Calculated properties

Co substituting for Os in Y4OsBr4 (space group C2/c) (1 in 4) was studied in r2SCAN meta-GGA, where its cell parameter a equals 12.58 Å, its length of lattice vector b equals 12.43 Å, its c lattice constant equals 6.660 Å, its mean dopant–neighbour distance over the 10 closest atoms equals 2.995 Å and its relative change in volume per atom equals -0.103 %.
A P dopant on a S site (PS) (next to 3 Cd and 1 Hg) in Zn2Hg2Cd3S7 (space group #160) (with 14.3% phosphorus) was studied in HSE06 hybrid DFT (remark: doubtful: a missing or small moment may come from starting with too little spin, or none), where its calculated energy separation between the highest filled and lowest empty states equals 0.000 eV, its total spin magnetic moment of the cell equals 0.000 μB and its highest spin moment of any atom equals 0.000 μB.
Within DFT-LDA, CuKCs2F6 (space group #225) is found to have a highest spin moment of any atom of 1.032 μB.
Within HSE06 hybrid DFT, Al4RuCo7Ta4 (space group #215) is found to have a calculated band gap of 0.0 eV.
Within GGA-PBEsol, Zn2Mg3CdO6 (space group #8) (remark: doubtful) is found to have a harmonic average of the effective mass of holes over crystal directions of 1.100 m₀.
Sn substituting for Sb (site 5 of 5) in Ga5AlPSb5 (space group P1) (1 in 10) was studied in r2SCAN meta-GGA, where its cell parameter a equals 4.248 Å, its length of lattice vector b equals 7.391 Å, its c lattice constant equals 11.31 Å, its mean dopant–neighbour distance over the 4 closest atoms equals 2.604 Å and its relative change in volume per atom equals -0.126 %.
A (110) slab of AgP3O8 (space group #12) (12.3 Å thick film) was studied in mBEEF, where its valence band maximum below the vacuum level equals 6.8 eV.
An As dopant on an O site (AsO) (site 1 of 2) in ramsdellite-type TiO2 (1 in every 16 substituted) was studied in GGA-PBEsol (remark: doubtful: the moment doesn't fit the electron count, so bands are partly filled on this k-mesh), where its calculated maximum gap around the Fermi energy equals 0.652 eV and its calculated energy separation between the highest filled and lowest empty states equals 0.000 eV. As measured, undoped TiO2 (phase not stated) has a band gap of 3.05 eV (at T above 800 K).
A (0001) slab of RhSr3N3 (space group #176) (5.3 Å thick film) was studied in r2SCAN meta-GGA, where its vacuum work function equals 2.7 eV.
A neutral Ge vacancy (VGe) (4-fold site) in Ir4NbLa2Ge3 (space group #115) (vs. pure elements, 30 atoms/cell) was studied in PET-OMat-S (machine-learned potential), where its formation energy equals 2.9 eV.
Within r2SCAN+D3(BJ)-ATM, La2SiO5 (space group #14) is found to have a formation enthalpy of -3.6 eV atom⁻¹.
An I dopant on a S site (IS) (site 1 of 3) in GaLi5S4 (space group #11) (1 in every 16 substituted) was studied in r2SCAN+D3(BJ)-ATM, where its total spin magnetic moment of the cell equals 1 μB and its highest spin moment of any atom equals 0.247 μB.